Simulation summary

Crystal	Symmetry	Case	Theory	Remark	Ionization potential [eV]
Rb2CaSn2Se4	#12	(0 1 0) slab, 4.2 Å thick film	BEEF-vdW	-	4.75
Sn2SSe3	#31	atomically thin sheet, number of layers: 1	rev-vdW-DF2	doubtful	6.17
CaCl2	-	(101)-oriented slab, ≈14 Å thick, Cl → Br substitution at the outermost Cl sites	HISS	-	8.17
Mo2S2SeTe	#12	atomically thin sheet, number of layers: 2	HSE06+D3	-	5.99
CaCuBi	#62	(0 1 0) slab, 6.9 Å thick film	DFT-HSE06	-	3.97
ScIrO4	P21/c	(010) surface, 7.6 Å film	DFT-HSE06	-	6.67
In2TeSe	P-3m1	sheet, 1 layer	HSE06+D3(BJ)	doubtful	5.83
Rb3RhH6	#225	(1 1 0) slab, 9.1 Å thick film	DFT-HSE06	-	4.70
Hf4ZrS4Se6	#8	atomically thin sheet, number of layers: 2	r²SCAN+rVV10+SOC	-	5.99
CuAlSe2	#84	(1 0 1) slab, 12.5 Å thick film	r²SCAN+D3(BJ)	-	5.86
Cd2Zn3S5	#5	(1 0 0) slab, 4.4 Å thick film	HISS	-	7.10
MgSn4ZnO6	#8	atomically thin sheet, number of layers: 2	DFT-r2SCAN	doubtful	4.96